First-principles data

## K4CdAsP (P21/m), (110) surface
DFT-r2SCAN results
surface energy: 0.21 J/m^2

## VAlO₄ (I4̄, No. 82), (110) facet
DFT-r2SCAN results
remark: may be polar
surface energy: 0.95 J/m^2

## GaBe₅Fe₅Si₄ (I4, No. 79), (100) facet, spin-unpolarized
DFT-r2SCAN results
surface energy: 2.28 J/m^2

## SrTmCuFeO5 (P4mm), (101) surface
r²SCAN+U results
remark: may be polar
surface energy: 1.12 J/m^2

## CaCO₃ (C222₁, No. 20), (221) facet
DFT-r2SCAN results
remark: may be polar
surface energy: 0.29 J/m^2
lab value: CaCO3 (R-3c): surface energy = 0.23 J/m² (single crystal, 298 K)

## Fe₂YB₂ (I4/mmm, No. 139), (103) facet
DFT-PBEsol results
surface energy: 2.33 J/m^2

## Ba2CaIrO6 (Fm-3m), (331) surface
DFT-r2SCAN results
surface energy: 1.19 J/m^2

## Pd₂CoTi (P4/mmm, No. 123), (111) facet
DFT-PBEsol results
surface energy: 2.17 J/m^2

## Fe3Rh4 (R-3), (02-21) surface
DFT-r2SCAN results
surface energy: 2.31 J/m^2

## Sr3Tc4O12 (Im-3m), (100) surface
DFT-r2SCAN results
surface energy: 1.16 J/m^2

## NiBi₂O₆ (P4₂/mnm, No. 136), (110) facet
DFT-r2SCAN results
surface energy: 0.81 J/m^2

## Ir₉Te₂ (P3̄1m, No. 162), (0001) facet
DFT-r2SCAN results
surface energy: 0.01 J/m^2